Calculated properties

According to r²SCAN, Y20MnSi11 in No. 38 has an enthalpy of formation of -0.7 eV per atom. At the r²SCAN+rVV10 level, Ga$_2$Cu$_2$La in I4/mmm shows a bulk modulus B of 96 GPa. According to r²SCAN, Ti3PbB in Pm-3m has a G-modulus of 75 GPa and a Young's modulus of elasticity of 188 GPa. According to HSE, GaCd$_2$AgSe$_4$ in I$\bar{4}$2m has a calculated band gap E$_g$ of 1.4 eV. In experiments on GaCd2AgSe4 (phase not stated), the band gap is 1.7 eV (293 K, approximate value). According to r²SCAN, Pd$_8$MgSb$_2$ in Immm has a G-modulus of 46 GPa and a Young's modulus of elasticity of 125 GPa. At the r²SCAN level, Ti$_3$ZrN in Pm$\bar{3}$m shows a bulk modulus B of 154 GPa. According to r²SCAN, ScGa in Cmcm has an average energy of a set of vacancies of 2.13 eV. According to r²SCAN, ZrNb5C4 in C2/m has a cell volume per atom of 14 Å3/atom. According to r²SCAN, Mo$_7$AuBa$_{24}$O$_{48}$ in P$\bar{1}$ has a net magnetic moment μ of 0.0 μ_B/atom. According to r²SCAN+rVV10, SnY$_4$N$_3$(10$\bar{1}$2) in P6$_3$/mmc has a work function φ of 3.0 eV. At the HSE level, Ba$_2$OI$_2$ in Ibam shows a net magnetic moment μ of 0.0 μ_B/atom. According to r²SCAN+rVV10, RhBi$_7$Sb$_{24}$Se$_{48}$ in Cm has a cell volume per atom of 28 Å3/atom. According to HSE, Ag$_2$GeTe$_2$Se in Cmc2$_1$ has a calculated minimum direct band gap of 0.71 eV. According to the study of adsorption in HSE06 (starting from r²SCAN's structures), Ga$_3$CuAs$_2$Te$_2$(114) in P$\bar{4}$m2 has an O adsorption energy (HSE06) of 1.15 eV, a S adsorption energy (HSE06) of 0.25 eV and a HSE06 adsorption energy of O relative to that of S of 0.901 eV. At the r²SCAN level, rock-salt MoC shows a ρ of 8.65 g/cm^3, an atomisation energy per atom of 6.46 eV per atom and a density of states at the Fermi level of 0.583 per eV per atom. In experiments on it, the density is 9.15 g/cm³ (fcc). According to HSEsol, MoIn$_{15}$Te$_8$S$_{16}$ in Cm has an enthalpy of formation of -0.5 eV per atom. According to RPBE, the (11-23) surface of CuSiPSe in R3m has a surface energy per unit area of 0.3 J/m2. At the r²SCAN+rVV10 level, Zr6CO2 in P-31m shows a ρ of 6.76 g/cm^3, an energy relative to competing phases of 71 meV/atom, an atomisation energy per atom of 7.03 eV per atom and a density of states at the Fermi level of 0.82 per eV per atom. At the r²SCAN level, Co$_7$Ge in Pmm2 shows a G-modulus of 84 GPa and a Young's modulus of elasticity of 222 GPa. According to r²SCAN+rVV10, NbFeSe$_3$ in P2$_1$/m has an enthalpy of formation of -0.7 eV per atom. At the r²SCAN level, ZnZrNb2O8 in P2 shows a G-modulus of 60 GPa and a Young's modulus of elasticity of 159 GPa. According to r²SCAN, Mo$_{12}$CN$_9$ in Imm2 (spin-paired calculation) has a ρ of 9.01 g/cm^3, an atomisation energy per atom of 5.48 eV per atom and a density of states at the Fermi level of 0.424 per eV per atom. According to the study of a defect (r²SCAN, against HSE06's band edges), Ni on In's site in Cu2InAlSeS3 in P1 has a defect formation energy at mid-gap under the most favorable growth conditions of 0.31 eV and a defect formation energy E$_f$ (most stable site, E$_F$ at mid-gap, growth conditions favoring the defect) of 0.31 eV. At the r²SCAN level, neutral V$_{Rh}$ in CdRh$_2$Zr in Fm$\bar{3}$m shows a net magnetic moment of the vacancy supercell relative to the pristine supercell of 0.00 μ_B. According to r²SCAN+rVV10, PdSe$_2$O$_5$ in C2/c has a ρ of 4.98 g/cm^3, an energy relative to competing phases of -9 meV/atom and an atomisation energy per atom of 3.74 eV per atom. According to r²SCAN, the (110) surface of CaSc4Au5 in P4/mmm has a surface energy per unit area of 1.1 J/m2. According to r²SCAN, the (111) surface of ZrPtZn5 in P4/mmm (remark: perhaps lowered by a distortion) has a surface energy per unit area of 1.5 J/m2. At the r²SCAN level, V$_5$Nb$_3$(112) in Cmmm shows a surface energy per unit area of 2.3 J/m2. At the r²SCAN level, AgCuAl2Te4 in No. 82 shows a G-modulus of 22 GPa and a Young's modulus of elasticity of 57 GPa. According to r²SCAN+rVV10, Hf$_2$CeN$_4$(131) in Cmcm has a surface energy per unit area of 1.9 J/m2. At the r²SCAN level, ZnSiAsP in Cc shows an enthalpy of formation of -0.3 eV per atom. According to HSE, GaZnAgSe$_3$ in I$\bar{4}$2d has a calculated band gap E$_g$ of 1.5 eV.